Computed values

| compound | system | functional | remark | segregation energy from the same sort of site in bulk TiSi2 (negative if bound) (most stable site) [eV] |
|---|---|---|---|---|
| Al substituting for Si at the (131) twin boundary in C54 TiSi2 | 1.37 solute atoms per nm², with a the shortest axis and c the longest | RPBE | not checked against measurements | -0.21 |